Calculated properties

- α-cristobalite SiO2(101) with 4.9 single silanols per nm², band of the Si-O stretch of OH bonded to Si (mixed with the motion of the slab's own bonds; 2 modes per cell) at the reacting site before the step O-HfBr3* + NH3 → O-HfBr2(NH2)* + HBr (earlier: HfBr4 binds at O-H and loses Br as HBr), 1.6 nm² cell: GGA-PBEsol (remark: not checked against measurements) infrared intensity (per cell, field normal to the surface) 7.9 km/mol
- otherwise adsorbate-free Si(001)(2×1), band of the Si-H stretch of SiH bonded to two Si and Sn (one mode per cell) at the reacting site before the step H* + H* → H2(g) (at the two atoms of one dimer (Si-H and Sn-H)), 2.4 nm² surface cell: GGA-PBEsol (remark: not checked against measurements; rough, from few k-points) infrared intensity (per cell, summed over both in-plane directions) 22 km/mol